Computed values

aqueous cleavage of the Si-O bond of Si(OSiH3)2(CH3)-OSiH3 (a cluster model of a low-k organosilicate) by water (helped by NH4⁺), associative pathway, 3 additional explicit waters, etchant concentration 1 mol/L by ωB97M-V/C-PCM//B3LYP-D4 (remark: this method missed its lab check; in ωB97M-V/SMD it lies below a neighboring minimum, so is no barrier from that side) -> free energy of the second transition state (Si–O bond breaking and hydrogen transfer) with respect to the isolated reactants at 25 °C 118.6 kJ mol⁻¹
alpha-Al2O3, chlorine-for-oxygen substitution next to the hydrogen interstitial, charge 0, C1 symmetry, local vibrational mode: the highest of 3, an asymmetric Al-H-Al stretch by HSE06 at r2SCAN's lattice (remark: rough, as the stretch pulls hard on its neighbours) -> harmonic wavenumber for a supercell of 80 lattice sites with single-k-point sampling 2498 cm⁻¹
loss of H⁻ from CHI on gas-phase electron attachment to leave neutral CI by CCSD(T)//ωB97X-D3(BJ) (remark: not checked against measurements; a ground state's spin is unsure; spin-contaminated) -> thermodynamic energy threshold E_thr at 0 K 2.69 eV
interstitial O in a stack of orthorhombic Hf0.5Zr0.5O2 between TiN(111) electrodes with 5.6 more O per nm², interface #2, 1.5 Å from the electrode's outermost atomic layer, 6.3×10¹³/cm² by LAK (remark: one site in one model; the defect moves or rebonds away from this site) -> number of electrons the electrode gains from the defect, from Bader analysis -0.64, charge state of the O atom by Bader charge partitioning -1.37 e